Compound, Symmetry, Case, Functional, Remark, Initial-state Zr 3d core-level binding energy shift relative to the pristine crystal for an atom 3.9 Å from the defect center [eV]
monoclinic ZrO2, P21/c, "Os on Zr's site, charge -2", DFT (r2SCAN), "such values missed their lab check, which had only other elements", -0.64